Computed values

[r2SCAN+rVV10] LiCuI2 [I-42d]: mean electron mass = 0.29 m_e